First-principles data

formula & space group & system & observed & functional & result \\
\hline
PtCuAsS2 & Cmc21 & Sb substituting for Pt, 1 in 6 & - & PBEsol & unit-cell parameter a 3.791 Å; length of lattice vector b 15.78 Å; c-axis length 5.928 Å; average nearest-neighbor distance at the 6-coordinate dopant site 2.645 Å; ΔV_atom/V_atom 3.441 % \\
monoclinic Ta3WGe4Si4 & Cm & - & - & r2SCAN & formation enthalpy -0.21 eV/atom \\
hexagonal TaNbCo3Cu3 & P-6m2 & - & - & TPSS & electronic density of states near the Fermi level (within about 0.4 eV) 0.761 states/eV per atom \\
antiperovskite Ti3InC & Pm-3m & - & - & PBEsol & electronic density of states near the Fermi level (within about 0.4 eV) 0.712 states/eV per atom \\
orthorhombic SnSi2CGe2 & Imm2 & (010) surface plane, 3.9 Å film & - & PBE & average nearest-neighbour interatomic distance 2.304 Å; geometric slab thickness excluding atomic radii 3.086 Å; shortest nearest-neighbor distance 1.961 Å \\
monoclinic ordered BaZn0.75Cd0.25OSe & Pm & - & - & PBE & mean Zn NN distance 1.931 Å; mean Cd NN distance 2.314 Å \\
monoclinic ordered W0.5Mo0.5Te2 & C2/m & nanosheet, 3 layers & - & HSE06@PBE & electron affinity 3.51 eV \\
Sn2Pb3Si3 & Pm & - & - & PBE & mean bond length at the Si site for 4-fold coordination 2.665 Å; mean bond length at the Pb site for 4-fold coordination 2.816 Å \\
Hf4ZrN5 & R-3m & neutral N vacancy (site 1 of 3), 30-atom cell, from the pure elements & - & PBEsol & formation energy 3.58 eV \\
rutile WO2 & P42/mnm & (100) surface, 7.4 Å film & WO2 (P21/c): work function = 4.95 eV & BLYP & vacuum work function 5.75 eV \\
PbO & - & nanosheet & - & HSE06@PBE & electron affinity 1.89 eV \\
body-centered cubic Li & - & (110) surface plane, 14.6 Å film & - & PBE+D3(BJ) & electronic density of states near the Fermi level (within about 0.2 eV) 0.482 states/eV per atom \\